crystal & symmetry & case & theory & remark & Q with thermal equilibrium vacancies (Hf-rich limit) [eV] & Q with thermal equilibrium vacancies (N-rich limit) [eV] \\
\hline
HfN & Fm-3m & In migration by the vacancy mechanism, on Hf's site, paired with a vacancy of Hf, rich limits set by the pure elements or spontaneous vacancies, ignoring other compounds & optB86b-vdW on r2SCAN geometries & the same calculation in r2SCAN missed its lab check; diffusion in real samples may be far faster & 6.10 & 4.44 \\